First-principles data

Within r2SCAN on HSE06 geometries, a substitutional Ni impurity at the Zr site in monoclinic zirconia (charge -2, spin 1, about C1 symmetry, nucleus: O with 3 Zr at 2.11 to 2.21 Å and 1 Ni at 2.21 Å, 2.21 Å from the atom with the most spin) is found to have a ¹⁷O NQCC of -1.42 MHz and a spin density integrated over the atom's Voronoi cell of 0.033 electrons.
A substitutional Hg impurity at the Hf site in m-hafnium oxide (charge -1, spin 1/2, about C1 symmetry, nucleus: O with 3 Hf at 2.13 to 2.20 Å and 1 Hg at 2.36 Å, 2.66 Å from the atom with the most spin) was studied in r2SCAN on HSE06 geometries, where its ¹⁷O NQCC equals -2.05 MHz and its spin density integrated over the atom's Voronoi cell equals 0.089 electrons.